DFT results

With r²SCAN, we obtain for BaCd2PbBi in Cmcm a ρ of 8.07 g/cc, an energy above the lowest-energy combination of other phases of 54 meV per atom, a cohesive energy (E_coh) of 2.29 eV per atom and an electronic DOS g(EF) of 0.36 per eV per atom.

With r²SCAN+rVV10, we obtain for BiInBr6 in R-3 a ρ of 5.37 g/cc, an energy above the lowest-energy combination of other phases of 53 meV per atom and a cohesive energy (E_coh) of 2.62 eV per atom.

With r²SCAN+rVV10, we obtain for AgScSe2 in R-3m a ρ of 5.94 g/cc, an energy above the lowest-energy combination of other phases of 38 meV per atom and a cohesive energy (E_coh) of 4.43 eV per atom. Experiment gives AgScSe2 (orthorhombic, AgErSe2 type, P212121) a density of 5.33 g/cm³ (X-ray density).

With r²SCAN, we obtain for ThAuSn in P63/mmc a ρ of 11.96 g/cc, an energy above the lowest-energy combination of other phases of 65 meV per atom, a cohesive energy (E_coh) of 4.89 eV per atom and an electronic DOS g(EF) of 0.61 per eV per atom.

With r²SCAN, we obtain for BaSbAsO6 in P312 a ρ of 5.39 g/cc and an energy above the lowest-energy combination of other phases of 17 meV per atom.

With r²SCAN+rVV10, we obtain for SnO(SeO4) in C2/c a ρ of 4.69 g/cc, an energy above the lowest-energy combination of other phases of 78 meV per atom and a cohesive energy (E_coh) of 4.03 eV per atom.

With r²SCAN+rVV10, we obtain for Y2NiPo6 in Amm2 a ρ of 9.13 g/cc, an energy above the lowest-energy combination of other phases of 91 meV per atom, a cohesive energy (E_coh) of 3.84 eV per atom and an electronic DOS g(EF) of 0.38 per eV per atom.

Calculations on Zr6ReSb2 in P-62m with r²SCAN yield a ρ of 8.20 g/cc, a cohesive energy (E_coh) of 5.76 eV per atom and an electronic DOS g(EF) of 0.806 per eV per atom.

Calculations on CsAgZnS2 in Cmme with r²SCAN+rVV10 yield a ρ of 4.79 g/cc, an energy above the lowest-energy combination of other phases of -10 meV per atom and a cohesive energy (E_coh) of 3.29 eV per atom.

With r²SCAN, we obtain for ZrP (zirconium monophosphide) in P63/mmc a ρ of 5.29 g/cc, an energy above the lowest-energy combination of other phases of 107 meV per atom, a cohesive energy (E_coh) of 5.99 eV per atom and an electronic DOS g(EF) of 0.52 per eV per atom. As measured, ZrP (α, Fm-3m) has a density of 5.43 g/cm³ (X-ray).

Calculations on CuRhO2 in P63/mmc with r²SCAN yield a ρ of 7.00 g/cc and an energy above the lowest-energy combination of other phases of -48 meV per atom.

Calculations on MnH3AsO6 in P63 with r²SCAN+rVV10 yield a ρ of 3.95 g/cc, an energy above the lowest-energy combination of other phases of 23 meV per atom and a cohesive energy (E_coh) of 4.18 eV per atom.